Computed values

formula; system; theory; remark; result
glassy MgSiO3; one triplet O2 molecule, at one cell's bottleneck, in a ring of 2 Mg, 4 Si and 6 O atoms, centred 1.97 Å from the nearest atom of the undisturbed glass, closest contact O to O 2.25 Å; r²SCAN+rVV10; "a learned potential made the glass; bonds of the glass change; the search can miss sites where the gas takes an electron or reacts; a lower path may be missing"; "distance covered in the barrier-crossing hop 3.8 Å; maximum net displacement of a glass atom in the jump over the barrier 0.5 Å; diffusion barrier of that individual hop from its less stable site, with coarser settings 0.45 eV; energy barrier for that single jump from its lower-energy side at coarser settings 1.55 eV"
reaction SiH3N(CH3)2* → SiH2N(CH3)2* + H* on Si-terminated MnP-type RhSi(011) (axes b < a < c) precovered with 3.8 PF3 per nm²; simulation cell of 1.58 nm² in the surface plane; rev-vdW-DF2; the layer rearranges into a higher form than its reference, and a lower one may exist; "r(Si···H) of the scissile bond in the transition structure 2.06 Å; transition-state imaginary-mode wavenumber with immobile slab atoms, sign dropped 301 cm⁻¹; net Bader charge of the adsorbate at the transition state 0.15 e; E_ZPE(TS) − E_ZPE(IS) -0.05 eV"